Simulation summary

| compound | system | method | remark | A_iso(⁸⁹Y) [MHz] | axial component b of the ⁸⁹Y hyperfine tensor (where A∥ = a + 2b) [MHz] |
|---|---|---|---|---|---|
| cubic yttrium oxide | fluorine replacing oxygen, charge 0, spin 1/2, about C1 symmetry, nucleus: Y with 5 O at 2.21 to 2.37 Å and 1 F at 2.60 Å, with the most spin | PBEsol on HSE06 geometries | hardly checked against measurements for such a metal; this charge is never the stable one; the orbital term is left out, and may be large; the isotropic part lacks core polarization | -67.8 | -2.69 |